r²SCAN with HSE06 band edges predicts that interstitial C in YAl3N4 (Cm) (an ordered alloy, in the growth that favours it most, with chemical potentials relative to the elements of 0 eV for C) (remark: a lower state may be missing; an unsure finite-size correction; not checked against measurements) has a ΔE_f(q = +4) with the Fermi energy at the VBM of -2.58 eV and a ΔE_f(q = +3) with the Fermi energy at the VBM of -0.94 eV. r²SCAN with HSE06 band edges predicts that B on Ge's site in rutile GeO2 (P42/mnm) (in the growth that favours it most, with chemical potentials relative to the elements of -4.7 eV for B and -3.25 eV for Ge) (remark: not checked against measurements) has a ΔE_f(q = +3) with the Fermi energy at the VBM of 1.96 eV, a ΔE_f(q = +2) with the Fermi energy at the VBM of 2.31 eV, a ΔE_f(q = -1) with the Fermi energy at the VBM of 5.25 eV and a formation energy (E_F = E_g/2) of 3.37 eV. r²SCAN with HSE06 band edges + a polaron self-interaction correction predicts that the point defect Zn_Mg in rutile magnesium fluoride (in the growth that favours it most, with chemical potentials relative to the elements of 0 eV for Zn and -3.72 eV for Mg) (remark: not checked against measurements) has a ΔE_f(q = +1) with the Fermi energy at the VBM of -2.12 eV. r²SCAN with HSE06 band edges gives the point defect C_Y in yttrium aluminum garnet (YAG) (in the growth that favours it most, with chemical potentials relative to the elements of 0 eV for C and -6.61 eV for Y) (remark: not checked against measurements) a ΔE_f(q = +1) with the Fermi energy at the VBM of 2.34 eV, a ΔE_f(q = 0) with the Fermi energy at the VBM of 5.69 eV, a ΔE_f(q = -1) with the Fermi energy at the VBM of 9.80 eV, a ΔE_f(q = -2) with the Fermi energy at the VBM of 14.68 eV and a formation energy (E_F = E_g/2) of 5.47 eV. r²SCAN with HSE06 band edges + a polaron self-interaction correction gives the point defect Cl_O in rutile titanium dioxide (P4₂/mnm) (in the growth that favours it most, with chemical potentials relative to the elements of -1.72 eV for Cl and -3.71 eV for O) (remark: not converged with the cell's size; not checked against measurements) a ΔE_f(q = 0) with the Fermi energy at the VBM of 2.11 eV. r²SCAN with HSE06 band edges predicts that the point defect Br_O in HZO (HfZrO₄) (Cmmm) (on the 4g site with 1 Hf + 2 Zr neighbours at a mean 2.10 Å, in the growth that favours it most, with chemical potentials relative to the elements of -1.94 eV for Br and -5.3 eV for O) (remark: the host itself is unstable; the chemical potentials are unsure; not converged with the cell's size; not checked against measurements) has a ΔE_f(q = +1) with the Fermi energy at the VBM of -1.03 eV and a formation energy (E_F = E_g/2) of 1.61 eV. r²SCAN with HSE06 band edges gives the point defect Coᵢ in wurtzite beryllium oxide (in the growth that favours it most, with chemical potentials relative to the elements of 0 eV for Co) (remark: a lower state may be missing; an unsure finite-size correction; not checked against measurements) a ΔE_f(q = +3) with the Fermi energy at the VBM of -1.81 eV and a ΔE_f(q = -3) with the Fermi energy at the VBM of 34.63 eV. r²SCAN with HSE06 band edges gives Cr on Al's site in α-AlF3 (R-3c) (in the growth that favours it most, with chemical potentials relative to the elements of 0 eV for Cr and -3.01 eV for Al) (remark: a lower state may be missing; the defect may not keep this charge in a larger cell; an unsure finite-size correction; not checked against measurements) a ΔE_f(q = +3) with the Fermi energy at the VBM of -2.34 eV. r²SCAN with HSE06 band edges gives the point defect Wᵢ in cubic strontium titanate (Pm3̄m) (in the growth that favours it most, with chemical potentials relative to the elements of 0 eV for W) (remark: a lower state may be missing; an unsure finite-size correction; not checked against measurements) a ΔE_f(q = +6) with the Fermi energy at the VBM of -9.06 eV and a formation energy (E_F = E_g/2) of 0.94 eV. r²SCAN with HSE06 band edges predicts that the point defect Feᵢ in diamond cubic silicon (Fd3̄m) (in the growth that favours it most, with chemical potentials relative to the elements of -0.84 eV for Fe) (remark: a lower state may be missing; the defect may not keep this charge in a larger cell) has a ΔE_f(q = -1) with the Fermi energy at the VBM of 3.95 eV. r²SCAN with HSE06 band edges gives the point defect Siᵢ in cubic boron phosphide (in the growth that favours it most, with chemical potentials relative to the elements of 0 eV for Si) (remark: a lower state may be missing; not checked against measurements) a ΔE_f(q = +1) with the Fermi energy at the VBM of 7.71 eV, a ΔE_f(q = 0) with the Fermi energy at the VBM of 8.54 eV, a ΔE_f(q = -1) with the Fermi energy at the VBM of 10.59 eV, a ΔE_f(q = -2) with the Fermi energy at the VBM of 13.09 eV and a formation energy (E_F = E_g/2) of 8.54 eV. r²SCAN with HSE06 band edges predicts that the point defect Cr_C in beta-silicon carbide (in the growth that favours it most, with chemical potentials relative to the elements of -0.15 eV for Cr and -0.27 eV for C) (remark: not checked against measurements) has a ΔE_f(q = +2) with the Fermi energy at the VBM of 3.74 eV, a ΔE_f(q = +1) with the Fermi energy at the VBM of 4.50 eV, a ΔE_f(q = 0) with the Fermi energy at the VBM of 6.64 eV, a ΔE_f(q = -1) with the Fermi energy at the VBM of 9.41 eV and a formation energy (E_F = E_g/2) of 5.62 eV. r²SCAN with HSE06 band edges gives the point defect Sr_Zr in monoclinic zirconia (in the growth that favours it most, with chemical potentials relative to the elements of -5.67 eV for Sr and -9.04 eV for Zr) (remark: not checked against measurements) a ΔE_f(q = 0) with the Fermi energy at the VBM of 4.25 eV, a ΔE_f(q = -2) with the Fermi energy at the VBM of 6.65 eV and a formation energy (E_F = E_g/2) of 1.45 eV. DFT-HSE06 predicts that P on O's site in α-Ga2O3 (R-3c) (with the pure elements as reservoirs) (remark: an unsure finite-size correction; not checked against measurements) has a ΔE_f(q = +7) with the Fermi energy at the VBM of -11.02 eV. DFT-HSE06 gives the point defect Cᵢ in dysprosium oxide (Dy₂O₃) (Ia3̄) (with the pure elements as reservoirs) (remark: a lower state may be missing; the guest's 4f shell is frozen; not checked against measurements) a ΔE_f(q = -2) with the Fermi energy at the VBM of 13.58 eV. r²SCAN+rVV10 with HSE06 band edges gives Sn on W's site in 2H-WS2 (P63/mmc) (in the growth that favours it most, with chemical potentials relative to the elements of -0.52 eV for Sn and -1.7 eV for W) (remark: a lower state may be missing; not checked against measurements) a ΔE_f(q = +1) with the Fermi energy at the VBM of 4.18 eV and a ΔE_f(q = 0) with the Fermi energy at the VBM of 4.08 eV. r²SCAN+rVV10 with HSE06 band edges gives Ba on Mo's site in 2H-MoS2 (P63/mmc) (in the growth that favours it most, with chemical potentials relative to the elements of -4.69 eV for Ba and -2.59 eV for Mo) (remark: not converged with the cell's size; not checked against measurements) a ΔE_f(q = +1) with the Fermi energy at the VBM of 7.66 eV, a ΔE_f(q = 0) with the Fermi energy at the VBM of 7.75 eV, a ΔE_f(q = -1) with the Fermi energy at the VBM of 8.10 eV, a ΔE_f(q = -2) with the Fermi energy at the VBM of 9.30 eV and a formation energy (E_F = E_g/2) of 7.36 eV. r²SCAN with HSE06 band edges + a hydrogenic model with r²SCAN's band mass predicts that the point defect Naᵢ in macedonite (lead titanate) (in the growth that favours it most, with chemical potentials relative to the elements of -1.66 eV for Na) (remark: a lower state may be missing; not checked against measurements) has a ΔE_f(q = 0) with the Fermi energy at the VBM of 3.62 eV. r²SCAN with HSE06 band edges gives the point defect Ca_In in indium gallium zinc oxide (ZnInGaO₄) (R3m) (in the growth that favours it most, with chemical potentials relative to the elements of -5.47 eV for Ca and -2.98 eV for In) (remark: not checked against measurements) a ΔE_f(q = +1) with the Fermi energy at the VBM of 2.46 eV, a ΔE_f(q = -1) with the Fermi energy at the VBM of 2.69 eV and a formation energy (E_F = E_g/2) of 1.18 eV. r²SCAN with HSE06 band edges gives the point defect Te_As in zincblende gallium arsenide (in the growth that favours it most, with chemical potentials relative to the elements of -0.89 eV for Te and -0.9 eV for As) (remark: not checked against measurements) a ΔE_f(q = +1) with the Fermi energy at the VBM of -0.21 eV and a formation energy (E_F = E_g/2) of 0.46 eV. r²SCAN with HSE06 band edges predicts that the point defect Clᵢ in wurtzite gallium nitride (in the growth that favours it most, with chemical potentials relative to the elements of -1.69 eV for Cl) (remark: a lower state may be missing; not checked against measurements) has a ΔE_f(q = +1) with the Fermi energy at the VBM of 6.00 eV, a ΔE_f(q = -1) with the Fermi energy at the VBM of 11.27 eV and a formation energy (E_F = E_g/2) of 7.61 eV. r²SCAN+rVV10 with HSE06 band edges predicts that the point defect N_Se in γ-indium monoselenide (on the 3a site with 3 In neighbours at a mean 2.65 Å, in the growth that favours it most, with chemical potentials relative to the elements of -1.03 eV for N and -1.31 eV for Se) (remark: not checked against measurements) has a ΔE_f(q = 0) with the Fermi energy at the VBM of 2.83 eV, a ΔE_f(q = -1) with the Fermi energy at the VBM of 3.00 eV and a formation energy (E_F = E_g/2) of 2.43 eV. r²SCAN with HSE06 band edges + a hydrogenic model with r²SCAN's band mass predicts that the point defect Clᵢ in wurtzite indium nitride (with chemical potentials relative to the elements of -1.95 eV for Cl) (remark: an unsure finite-size correction; a lower state may be missing; not checked against measurements) has a ΔE_f(q = 0) with the Fermi energy at the VBM of 4.57 eV. r²SCAN with HSE06 band edges gives the point defect Ca_Ge in zincblende GeSi (in the growth that favours it most, with chemical potentials relative to the elements of -1.65 eV for Ca and 0 eV for Ge) (remark: not converged with the cell's size; not checked against measurements) a ΔE_f(q = 0) with the Fermi energy at the VBM of 4.63 eV, a ΔE_f(q = -1) with the Fermi energy at the VBM of 5.04 eV, a ΔE_f(q = -2) with the Fermi energy at the VBM of 5.72 eV and a formation energy (E_F = E_g/2) of 4.49 eV.